Simulation summary

Within harmonic transition-state theory on RPBE//rev-vdW-DF2, the surface reaction Al(CH3)3(a) → Al(CH3)2(a) + CH3(a) on Al-terminated Al3Ta(110) with Br preadsorbed at 7.2 atoms nm⁻² (simulation cell of 1.4 nm² in the surface plane) (remark: the surface itself rearranges; the layer rearranges into a lower form than its reference; the layer has a lower arrangement that the search missed; counts from the reactant's rearranged layer; may include a further rebuilding of the surface; the reactant is unbound in this method, so this means little) is found to have a 200 °C forward rate constant, log10(k/s⁻¹) of 6.2, a 300 °C forward rate constant, log10(k/s⁻¹) of 7.1 and a 400 °C forward rate constant, log10(k/s⁻¹) of 7.7. the reaction Mo(PhMe)2* → Mo(PhMe)* + PhMe* on Mo(110) precovered with 9.1 O per nm² (simulation cell of 1.75 nm² in the surface plane) was studied in harmonic transition-state theory on r²SCAN+rVV10//rev-vdW-DF2 (remark: the same calculation in rev-vdW-DF2 missed its lab check on clean surfaces' barriers; includes a transfer of charge that depends on the cell, and is probably overstated; the barrier may be too high, as the path starts above the reactants' lowest state; the path may rise further; only an estimate, as no saddle converged; may be too fast, as any rise to the separated fragments isn't counted), where its 200 °C forward rate constant, log10(k/s⁻¹) equals -3.2, its 300 °C forward rate constant, log10(k/s⁻¹) equals -0.6 and its 400 °C forward rate constant, log10(k/s⁻¹) equals 1.2. Within harmonic transition-state theory on r²SCAN+rVV10//rev-vdW-DF2, Co(CH2CHCH2)(CO)3* → Co(CH2CHCH)(CO)3* + H* over Si-terminated CoSi2(111) in the presence of 2.7 N(CH3)2 per nm² (simulation cell of 1.49 nm² in the surface plane) (remark: the same calculation in rev-vdW-DF2 missed its lab check on clean surfaces' barriers; may be too fast, as any rise to the separated fragments isn't counted) is found to have a 200 °C forward rate constant, log10(k/s⁻¹) of 11.1, a 300 °C forward rate constant, log10(k/s⁻¹) of 11.2 and a 400 °C forward rate constant, log10(k/s⁻¹) of 11.3. Within harmonic transition-state theory on rev-vdW-DF2, HfF2(a) → HfF(a) + F(a) on HfN(100)-Hf/N (remark: this method missed its lab check on barriers) is found to have a 200 °C forward rate constant, log10(k/s⁻¹) of -6.1, a 300 °C forward rate constant, log10(k/s⁻¹) of -2.8, a 400 °C forward rate constant, log10(k/s⁻¹) of -0.4 and a common logarithm of the rate constant of the back reaction in s⁻¹ per site, at 300 °C and unit coverages of 5.0. CF2C(O)CC(CF2)O* → CF2C(O)CC(CF)O* + F* on Al/Cu-terminated η2-CuAl(001) (axes b < c < a) was studied in harmonic transition-state theory on RPBE//rev-vdW-DF2 (remark: the saddle has no imaginary mode on a rigid slab), where its 200 °C forward rate constant, log10(k/s⁻¹) equals 7.8, its 300 °C forward rate constant, log10(k/s⁻¹) equals 8.6, its 400 °C forward rate constant, log10(k/s⁻¹) equals 9.1 and its common logarithm of the rate constant of the back reaction in s⁻¹ per site, at 300 °C and unit coverages equals -5.1. the reaction CCHCHCHC* → CCHCCHC* + H* on Si-terminated TiSi(210) (axes b < c < a) was studied in harmonic transition-state theory on r²SCAN+rVV10//rev-vdW-DF2 (remark: the same calculation in rev-vdW-DF2 missed its lab check on barriers), where its 200 °C forward rate constant, log10(k/s⁻¹) equals 2.1, its 300 °C forward rate constant, log10(k/s⁻¹) equals 4.1, its 400 °C forward rate constant, log10(k/s⁻¹) equals 5.4 and its common logarithm of the rate constant of the back reaction in s⁻¹ per site, at 300 °C and unit coverages equals 6.0. the reaction Rh(MeCp)(chd)* + H* → Rh(chd)* + MeCpH* on Rh(211) (MeCpH: 1-methylcyclopentadiene, chd: 1,3-cyclohexadiene) was studied in harmonic transition-state theory on r²SCAN+rVV10//rev-vdW-DF2 (remark: the same calculation in rev-vdW-DF2 missed its lab check on barriers; an adsorbate's ring lies on the surface, and has nearly left its metal; the saddle is only one stage's, and another may be higher; a lower path, on which other bonds change too, may exist; DFT didn't follow the whole path; the slab's lower magnetic state isn't used), where its log10 of the forward rate constant in site⁻¹ s⁻¹ at 200 °C and unit coverages equals 1.0, its log10 of the forward rate constant in site⁻¹ s⁻¹ at 300 °C and unit coverages equals 3.1 and its log10 of the forward rate constant in site⁻¹ s⁻¹ at 400 °C and unit coverages equals 4.6. the reaction Ir(MeCp)(chd)* → Ir(cyclo[C(CH2)CHCHCHCH])(chd)* + H* on Ir(211) precovered with 1.6 (MeCp) per nm² (1.82 nm² cell, chd: 1,3-cyclohexadiene) was studied in harmonic transition-state theory on rev-vdW-DF2 (remark: this method missed its lab check on clean surfaces' barriers; an adsorbate's ring lies on the surface, and has nearly left its metal; may be too fast, as any rise to the separated fragments isn't counted), where its 200 °C forward rate constant, log10(k/s⁻¹) equals 5.1, its 300 °C forward rate constant, log10(k/s⁻¹) equals 6.7 and its 400 °C forward rate constant, log10(k/s⁻¹) equals 7.8. the reaction Ru(CH3NC(CH3)NCH2)(Me-amd)(CO)2* → Ru(Me-amd)(CO)2* + CH3NC(CH3)NCH2* on Al/Ru-terminated RuAl(110) (Me-amd: N,N'-dimethylacetamidinate) was studied in harmonic transition-state theory on r²SCAN+rVV10//rev-vdW-DF2 (remark: the same calculation in rev-vdW-DF2 missed its lab check on barriers; the barrier may be far too high, as the path may not begin at the reactant's lowest pose; the slab's lower magnetic state isn't used), where its 200 °C forward rate constant, log10(k/s⁻¹) equals 1.5, its 300 °C forward rate constant, log10(k/s⁻¹) equals 3.5, its 400 °C forward rate constant, log10(k/s⁻¹) equals 5.0 and its common logarithm of the rate constant of the back reaction in s⁻¹ per site, at 300 °C and unit coverages equals -0.9. Within harmonic transition-state theory on optB88-vdW//rev-vdW-DF2, the decomposition of Si2Cl6* to SiCl2SiCl3* + Cl* over silicon-terminated tetragonal MoSi2(112) with preadsorbed fluorine (12.1 atoms/nm²) (simulation cell of 1.24 nm² in the surface plane) (remark: the same calculation in rev-vdW-DF2 missed its lab check on clean surfaces' barriers; the surface itself rearranges; the layer rearranges into a higher form than its reference, and a lower one may exist; may include a further rebuilding of the surface; may be too fast, as any rise to the separated fragments isn't counted) is found to have a 200 °C forward rate constant, log10(k/s⁻¹) of -37.1, a 300 °C forward rate constant, log10(k/s⁻¹) of -28.7, a 400 °C forward rate constant, log10(k/s⁻¹) of -22.7 and a log₁₀ of the reaction probability per gas-surface collision at 300 °C, without blocking by the layer of -39.0. Within harmonic transition-state theory on RPBE//rev-vdW-DF2, the reaction AlH(Cp)* → Al(Cp)* + H* on Al/Cu-terminated θ-CuAl2(101) (remark: no saddle, as the path falls straight to the products) is found to have a 200 °C forward rate constant, log10(k/s⁻¹) of 10.4, a 300 °C forward rate constant, log10(k/s⁻¹) of 10.8, a 400 °C forward rate constant, log10(k/s⁻¹) of 11.1 and a common logarithm of the rate constant of the back reaction in s⁻¹ per site, at 300 °C and unit coverages of 8.4. Within harmonic transition-state theory on rev-vdW-DF2, breakdown of CH3CH already adsorbed on Si/Ti-terminated Ti5Si3(0001) into CH3* and CH* (remark: this method missed its lab check on barriers; the program warned about an electronic state) is found to have a 200 °C forward rate constant, log10(k/s⁻¹) of 2.1, a 300 °C forward rate constant, log10(k/s⁻¹) of 4.3, a 400 °C forward rate constant, log10(k/s⁻¹) of 5.8 and a common logarithm of the rate constant of the back reaction in s⁻¹ per site, at 300 °C and unit coverages of -3.9.